First-principles data

crystal; space group; case; theory; remark; result; expt.
S6Se2Sn3Ti; C2; at 0.5 GPa; DFT-HSE06; -; calculated band gap Eg 0.92 eV; -
Y2Sc2O; P4/mmm; -; r2SCAN-L; -; density of states within about 0.2 eV of the Fermi energy 1.113 states/eV per atom; -
Co2CuIr2PtSi6; Pm; -; MACE-MPA-0 (machine-learned potential); doubtful: the cells may differ in a second way, such as a distortion that only some of them made, so their differences needn't come from the stated change; ΔEf -0.38 eV per atom; -
GaGeInTe4; -; isolated sheet; DFT-PBEsol; -; density of states within about 0.2 eV of the Fermi energy 0.297 states/eV per atom; -
Au3In4; C2/m; -; SevenNet-0 (machine-learned potential); -; wavenumber of the lowest-lying optical phonon at the Brillouin zone centre (negative if imaginary) 26.23 cm^-1; -
IrMoNi; P21/m; -; DFT-PBEsol; -; average volume per atom 13.2 A^3/atom; -
CuF6La; R-3m; -; PBEsol+SOC; -; magnetic moment 0.25 μB per atom; -
Sr2Co2In; Immm; no spin; DFT-r2SCAN; -; "lattice parameter a 4.290 angstrom; b-axis lattice constant 5.552 angstrom; cell parameter along the c axis 9.760 angstrom; calculated density 5.828 g/cm3; average nearest-neighbor distance ⟨dNN⟩ 2.679 angstrom"; -
1T-platinum(IV) sulfide; -; -; M06-SX; -; calculated band gap Eg 1.37 eV; band gap 0.95 eV
BiNaSbZn; I4/mmm; -; r2SCAN+SOC; doubtful: it includes the strain energy of another functional's geometry; ΔEf -0.20 eV per atom; -
AuIn2IrMg4; P-6m2; -; mBEEF; -; ΔEf -0.42 eV per atom; -
Ca5P8; C2/m; -; MVS; -; electron effective mass 0.49 mₑ; -
Co5Ti6; Immm; -; PET-OMat-S (machine-learned potential); -; "Hill shear modulus 48.53 GPa; Hill-averaged Young's modulus 131.4 GPa; ν_VRH 0.354; polycrystalline longitudinal sound velocity 5.827 km s⁻¹; transverse sound velocity vt of the polycrystalline aggregate 2.770 km s⁻¹; elastic-constant Debye temperature TD 385.9 K"; -
C8H2F4O4; C2/m; at 4.5 GPa; r2SCAN+D3(BJ); -; reciprocal of the direction-averaged inverse hole effective mass 3.925 mₑ; -
chromium monoxide; P42/mmc; -; DFT (LDA); -; maximum spin magnetic moment on a single atom 2.537 Bohr magnetons; -
Eu3Mg4Y; P4/mmm; -; DFT-r2SCAN; -; "elastic modulus C13 22.25 GPa; elastic modulus C33 34.05 GPa; elastic modulus C44 29.61 GPa; maximum spin magnetic moment on a single atom 7.058 Bohr magnetons; ν_VRH 0.251"; -
HfNi2Si2Ti; R3m; (0001) plane strained biaxially by -1.5%; DFT-HSE06; -; "lattice parameter a 3.916 angstrom; cell parameter along the c axis 19.73 angstrom; calculated density 7.600 g/cm3; average nearest-neighbor distance ⟨dNN⟩ 2.383 angstrom; shortest bond length from Ti to its first coordination sphere 2.369 angstrom; first-shell Ti bond distance (max.) 2.398 angstrom"; -
Au7CuPd; P-31c; -; DFT-r2SCAN; -; "calculated density 17.12 g/cm3; average nearest-neighbor distance ⟨dNN⟩ 2.803 angstrom; lattice parameter a 4.995 angstrom; cell parameter along the c axis 13.90 angstrom"; -
Nb4Mn3Fe; Pmmm; +1.6% biaxial strain in the (010) plane; DFT-PBEsol; -; magnetic moment 0.08 μB per atom; -
GaTiZnZr; I-4m2; (001) plane strained biaxially by -1.2%; PET-OMat-S (machine-learned potential); -; average volume per atom 17.1 A^3/atom; -
Cd5Pb3S7Te; Cm; -; GW (G₀W₀@r2SCAN); -; "E_onset (α = 10 μm⁻¹) 3.178 eV; reflectance at 589 nm 21.05 %; optical constant n at 589 nm 2.695; extinction coefficient at 589 nm 0.000; optical constant n at 193 nm 1.952; extinction coefficient at 193 nm 1.958"; -
Cl2OSe; P21/m; at 1 GPa; r2SCAN+D3(BJ); -; average volume per atom 22.7 A^3/atom; -
Al4InN5; Imm2; -; PET-OMAD-S (machine-learned potential); -; average volume per atom 11.4 A^3/atom; -
Sr2Nb2O7; Cmc21; -3% uniaxial strain along [100]; DFT-PBEsol; -; "reciprocal of the direction-averaged inverse hole effective mass 1.994 mₑ; E(ε) − E(0) 8.851 meV/atom; uniaxial stress σ (positive in tension) -6.361 GPa"; -